Calculated properties

- orthorhombic Ca2BaS3 [Immm, orthorhombic]: N12 volume 25.6 Å³ per atom
- orthorhombic ordered In0.75Al0.25As0.25Sb0.75 [Amm2, orthorhombic]: PET-MAD-S 1.6 (machine-learned potential) volume 31.9 Å³ per atom
- SiSSe [C2/m]: HSE06+D3 volume 28.1 Å³ per atom
- trigonal NaRbPH [P3m1, trigonal]: MACE-MPA-0 (machine-learned potential) volume 24.6 Å³ per atom
- tetragonal Cu3Fe2 [I4/mmm, tetragonal]: EAM (force field) volume 11.9 Å³ per atom
- trigonal ordered CaAuP0.5Sb0.5 [P3m1, trigonal], under 3 GPa: SevenNet-l3i5 (machine-learned potential) volume 22.3 Å³ per atom
- monoclinic ordered InSn0.5Ge0.5Te2 [P2/m, monoclinic]: MACE-MPA-0 (machine-learned potential) volume 30.5 Å³ per atom
- tetragonal ordered Mg0.25Cd0.5Hg0.25Te [P-42m, tetragonal], under 4 GPa: MACE-MPA-0 (machine-learned potential) volume 33.2 Å³ per atom
- tetragonal Ag3LiI4 [I-42m, tetragonal]: PET-OMAD-S (machine-learned potential) volume 33.2 Å³ per atom
- trigonal Ti2CN4 [P-3m1, trigonal]: vdW-DF volume 11.0 Å³ per atom
- wurtsalt ZrZnN2, under 5 GPa: r2SCAN volume 12.0 Å³ per atom
- rhombohedral ordered Mg0.2Cd0.2Zn0.6S [R3m, rhombohedral], (0001)-plane biaxial strain: -1%: r2SCAN volume 21.0 Å³ per atom
- tetragonal TiKF2Br2 [P4/mmm, tetragonal]: PBEsol volume 22.4 Å³ per atom
- tetragonal PtRu2 [I4/mmm, tetragonal]: r²SCAN+rVV10 volume 14.0 Å³ per atom
- tetragonal PdCu2V [I4/mmm, tetragonal]: r²SCAN+SOC volume 12.7 Å³ per atom
- Sr8RuPt3 [Pm-3m]: TM volume 32.5 Å³ per atom
- cubic TlPtHfLi [F-43m, cubic]: r2SCAN volume 17.2 Å³ per atom
- MgB2GeN4 [I-42m], -2.4% uniaxial strain along [100]: r2SCAN volume 8.4 Å³ per atom
- Ca2SbBr [R-3m]: r2SCAN volume 32.2 Å³ per atom
- tetragonal ordered Hf0.5Zr0.5MoGe [I4mm, tetragonal]: PBEsol volume 17.1 Å³ per atom
- orthorhombic Pt5Mg [Cmmm, orthorhombic]: PBEsol volume 15.0 Å³ per atom
- trigonal AlGa2PSb2 [P3m1, trigonal], (10-10)-plane biaxial strain: -1%: r2SCAN volume 25.8 Å³ per atom
- monoclinic ordered Al0.5In0.5GaNAs [Pm, monoclinic], (001)-plane biaxial strain: +3%: r2SCAN volume 18.0 Å³ per atom
- cubic PbCa2 [Fm-3m, cubic]: optB86b-vdW volume 36.0 Å³ per atom